Calculated properties

VZnGa (No. 194) (under 6 GPa) was studied in OFR2, where its theoretical band gap equals 0.0 eV.
Within PBEsol, TaSnSe2 (No. 194) is found to have a K_0 of 70 GPa.
Within DD-RSH-CAM, Ba2SrI6 (No. 189) (-0.8% strain applied along the [11-20] axis) is found to have a theoretical band gap of 4.5 eV.
Within r2SCAN, TaSn2 (No. 180) is found to have a polycrystalline transverse sound velocity of 2.603 km/s and a Debye temperature Θ_D from the average sound velocity of 314.1 K.
Within AM05, BaHfN2O8 (No. 164) (remark: doubtful) is found to have a hole effective mass m_h* harmonically averaged over directions of 2.301 m0.
CdPb4SeTe4 (No. 44) was studied in HSE06 (remark: doubtful), where its electron effective mass m* equals 0.19 m0.
In3VO7 (No. 160) (-1% (0001) biaxial strain) was studied in PET-MAD-S 1.6+D3(BJ) (machine-learned potential), where its atomic volume equals 14 Å³/atom.
ordered SnSe0.75Te0.25 (No. 6) was studied in evGW0@r2SCAN, where its theoretical direct band gap equals 1.044 eV.